{"compound": "AsSeCl", "space_group": "P2_1/m", "method": "MACE-MPA-0+D3(BJ) (machine-learned potential)", "shear modulus (Hill average) [GPa]": 8.44, "Young's modulus (Hill average) [GPa]": 22.27, "Poisson's ratio (Hill average)": 0.319}